With r2SCAN+rVV10, we obtain for the reaction TiI4 → TiI3* + I* on pristine (100) surface of TiN (supercell area of 1.16 nm²) a Ti–I separation at the saddle point for the bond that breaks of 4.30 Å, a lower bound for the imaginary normal-mode frequency of the first-order saddle point of 41 1/cm and a ZPE(TS) − ZPE(separated reactants) of 0.01 eV.